DFT results

At the ωB97X-D3(BJ) level, the transition state of the gas-phase abstraction Ru(cymene)(chd) + CH3 → Ru(cyclo[C(CH(CH2)(CH3))CHCHC(CH3)CHCH])(chd) + CH4 (doublet path; chd: 1,3-cyclohexadiene, cymene: p-cymene) shows an imaginary frequency magnitude of 1799 cm-1, a Hirshfeld group charge Q of the atoms originating from the first reactant of 0.02 e and a net spin population (α − β) on the first reactant moiety of 0.50.
According to r2SCAN meta-GGA, Cl on O's site next to Sc on Zr's site in monoclinic ZrO2 (space group P21/c) (in its lowest form at each charge) (remark: the supercell may bias an open shell's anisotropy; unreliable, as a carrier is only weakly bound; not checked against measurements) has a biaxial strain coefficient of the formation energy ((001) plane, tensile strain positive) in charge state -1, Fermi energy at the valence-band maximum of -218 meV/% and a strain derivative of the defect formation energy under uniaxial tension along [100], charge state -1, Fermi level at the VBM of -60 meV/%.